First-principles data

Task: estimate the r2SCAN+rVV10 result for the reaction O-H* + SiH3(NiPr2) → O-SiH3* + HNiPr2 (first ligand exchange) on hydroxylated wurtzite ZnO(101̄0) with 3.0 terminal OH, 3.0 bridging OH and 3.0 H₂O per nm² (periodic surface cell, 1.34 nm²) (remark: this method missed its lab check on barriers; a higher saddle may lie on the way; a lower path may exist; the saddle covers only a later part of the step; the saddle may be that of another motion).
Answer: ΔE‡ (from an intermediate) 0.24 eV and transition-state energy relative to the separated reactants -0.57 eV